Simulation summary

(101) surface of α-cristobalite SiO₂ with 4.9 Q³ silanols/nm², band of the rock of CH3 bonded to Si (mixed with the antisymmetric Si-C stretch of CH3 bonded to Si; the 2nd highest in wavenumber of 3 such; 2 modes per cell) at the reacting site before the step O-SiMe3* + SiCl4 → O-SiCl3* + SiMe3Cl (earlier: SiMe3(NMe2) binds at O-H and loses NMe2 as HNMe2), computational cell 1.6 nm² in area | r2SCAN+rVV10 (remark: such values missed their lab check in r2SCAN+rVV10) | intensity-weighted average harmonic wavenumber: 763 1/cm | harmonic band position after H → D exchange: 622 1/cm